{"formula": "reaction AlH(N(CH3)2)2* → Al(N(CH3)2)2* + H* on Al-terminated NiAl(100)", "xc": "harmonic transition-state theory on rev-vdW-DF2", "remark": "this method missed its lab check on barriers", "log10 of the forward rate constant in s⁻¹ (200 °C)": 7.7, "log10 of the forward rate constant in s⁻¹ (300 °C)": 8.7, "log10 of the forward rate constant in s⁻¹ (400 °C)": 9.4, "log10 of the backward rate constant in s⁻¹ (300 °C, per site at unit coverages)": 9.1, "log10 of the reaction probability per collision from the gas (300 °C)": 0.0}
{"formula": "dissociation of adsorbed Zn(C2H5)2 into adsorbed Zn(C2H5) and adsorbed C2H5 on Ir(111) bearing 3.1 acetylacetonate ligands per nm²", "case": "1.61 nm² cell, acac: acetylacetonate", "xc": "harmonic transition-state theory on optB88-vdW//rev-vdW-DF2", "remark": "the same calculation in rev-vdW-DF2 missed its lab check on clean surfaces' barriers; it may split as it lands; the layer has a lower arrangement that the search missed; the layer rearranges into a higher form than its reference, and a lower one may exist; the search may have missed a lower arrangement of the layer; getting through the layer probably has a higher barrier; may be too fast, as any rise to the separated fragments isn't counted", "log10 of the forward rate constant in s⁻¹ (200 °C)": 3.9, "log10 of the forward rate constant in s⁻¹ (300 °C)": 5.0, "log10 of the forward rate constant in s⁻¹ (400 °C)": 5.8}